First-principles data

| crystal | space group | theory | logarithmic average phonon frequency ω_log [meV] | λL (clean limit) [nm] | ξ0 (clean limit) [nm] | λep⟨(ħω)²⟩ [meV²] |
|---|---|---|---|---|---|---|
| V3GaC | Cmcm, No. 63 | GGA-PBEsol | 23.5 | 87 | 385 | 398 |